| crystal | space group | functional | calculated bandgap [eV] |
|---|---|---|---|
| Y3Au3Ag3Al2Ga | Imm2, #44 | HISS | 0.0 |
| Zr2TiZn | P42/mmc, #131 | HSE06 hybrid DFT | 0.0 |